First-principles data

| crystal | symmetry | case | theory | result | measured |
|---|---|---|---|---|---|
| Au1 Gd2 Pd1 Se5 | P2$_{1}$/m | - | r2SCAN+rVV10 | density 8.32 g/cm³; ΔE vs. competing phases 74 meV per atom; cohesive energy of the solid 4.61 eV atom⁻¹; DOS at E$_{F}$ 0.18 per eV per atom | - |
| O3 Te1 | C2/c | no spin | r2SCAN meta-GGA | density 5.28 g/cm³; cohesive energy of the solid 3.37 eV atom⁻¹ | O3 Te1 (α): density 5.07 g/cm³ |